DFT results

formula; system; functional; remark; excess energy of Cl on a substitutional site over the most favorable Cl configuration there [eV]; energy of the Cl–vacancy complex on Rh sites above the most stable Cl configuration there [eV]
Cl diffusion along the coincidence interface of Rh(111) with N-terminated WC-type TaN(0001); matched at 16:13 surface cells, rotated by 13.9°, TaN strained by 1.5% and 1.5%; PBEsol; "the same calculation in r2SCAN missed its lab check; an idealized interface"; 0.00; 0.06